At the PBEsol ΔSCF on r2SCAN geometries level, a Ti atom (bonded to 5 N at 2.05 to 2.12 Å; 2.3 Å from the defect's centre; in the electrode's outer plane) at an O vacancy (2.2 Å into the monoclinic HfO2(010) from the electrode's outer plane) in a stack of monoclinic HfO2(010) sandwiched between TiN(001) electrodes (remark: atoms' shifts narrowly missed their lab check; one small model of the interface; the stack has a lower, rebuilt form) shows an EB(Ti 2p, with defect) − EB(Ti 2p, same atom without defect) of -0.19 eV, an initial-state contribution to the Ti 2p core-level shift relative to the same atom without the defect of -0.24 eV and a final-state contribution to the Ti 2p core-level shift relative to the same atom without the defect of 0.05 eV.
At the DD-PBE0 on HSE06 geometries level, the Ti_Zr-F_O complex in m-ZrO2 (charge 0, spin 1/2, on the O site with 3 Zr at a mean 2.09 Å, about C1 symmetry, nucleus: Zr with 7 O at 2.07 to 2.26 Å, 3.41 Å from the atom with the most spin) (remark: not checked against measurements) shows an e²qQ/h (⁹¹Zr) of -20.2 MHz.